## NdCdOBr3 in P-3m1
r2SCAN results
remark: 4f moments left out
net magnetic moment μ: 0.0 μB/atom

## BaFe2N2 (barium iron nitride) in Ibam, No. 72
PBEsol results
net magnetic moment μ: 0.0 μB/atom

## CsBeP in C2/m
r2SCAN results
net magnetic moment μ: 0.0 μB/atom

## Li4Mg3O in P-3m1
r2SCAN results
net magnetic moment μ: 0.0 μB/atom

## PtAlSi (platinum aluminum silicide) in F-43m, No. 216
PBE results
net magnetic moment μ: 0.0 μB/atom

## CaLaO4B in R3, No. 146
r2SCAN results
net magnetic moment μ: 0.0 μB/atom

## Ta3O7F in Cmm2, No. 35
HSE06+D3 results
net magnetic moment μ: 0.0 μB/atom

## NbTeCl in R3m, No. 160
r2SCAN+rVV10 results
net magnetic moment μ: 0.0 μB/atom

## Ti2Cu intermetallic in I4/mcm, No. 140
r2SCAN+rVV10 results
net magnetic moment μ: 0.0 μB/atom

## Li3IrGe (lithium iridium germanide) in R3m, No. 160
r2SCAN results
net magnetic moment μ: 0.0 μB/atom

## Pd3Pb2S2 (palladium lead sulfide) in I2_13, No. 199
r2SCAN results
net magnetic moment μ: 0.0 μB/atom

## CaBa2I3Br3 in P-62m, No. 189
r2SCAN+rVV10 results
net magnetic moment μ: 0.0 μB/atom